Computed values

crystal	symmetry	system	theory	remark	formation energy E_f [eV]
GeSb2Se4	R3m	neutral vacancy on the Se sublattice (site 2 of 4), 28-atom cell, from the pure elements	vdW-DF-cx	doubtful: it includes the strain energy of another functional's geometry	1.8
Cd4SSeTe2	R3m	neutral vacancy on the Se sublattice, 32-atom cell, from the pure elements	r2SCAN meta-GGA	-	3.1
Ti3S5Se	-	neutral vacancy on the S sublattice (site 2 of 5) in a sheet, 27-atom cell, from the pure elements	DFT (PBEsol)	-	2.1
gallium selenide	-	neutral vacancy on the Ga sublattice in a sheet, under -0.8% of biaxial strain in its plane, 36-atom cell, Ga-rich	MACE-MPA-0+D3(BJ) (machine-learned potential)	-	2.3
InAlO3	R3c	neutral vacancy on the Al sublattice, 40-atom cell, from the pure elements	MACE-MPA-0+D3(BJ) (machine-learned potential)	-	10.9
willemite-II silicon nitride	-	neutral vacancy on the N sublattice, 28-atom cell, N-rich	MACE-MPA-0 (machine-learned potential)	-	4.3
ZrHf3Ca4S12	Pm	neutral vacancy on the S sublattice (site 10 of 12), 40-atom cell, from the pure elements	DFT (PBEsol)	-	3.2
W3MoSi8	Cmmm	neutral Mo-on-W antisite (site 1 of 2), 36-atom cell, from the pure elements	DFT (PBE)	-	-0.5
Mg3Zn2O5	C2/m	neutral O vacancy (next to 5 Mg and 1 Zn), 30-atom cell, from the pure elements	SevenNet-0+D3(BJ) (machine-learned potential)	-	6.8
Mo4S3Se4Te	Pm	neutral Te-on-Se antisite (site 1 of 4), 24-atom cell, from the pure elements	r2SCAN+D3(BJ)-ATM	doubtful: it includes the strain energy of another functional's geometry	0.9
PbO-type iron telluride	-	neutral vacancy on the Te sublattice, 32-atom cell, Te-rich	MACE-MPA-0 (machine-learned potential)	doubtful: it includes the strain energy of another functional's geometry	1.7
HfZrN2	P-3m1	neutral N vacancy (next to 3 Hf and 3 Zr), 32-atom cell, from the pure elements	DFT-LDA	-	4.3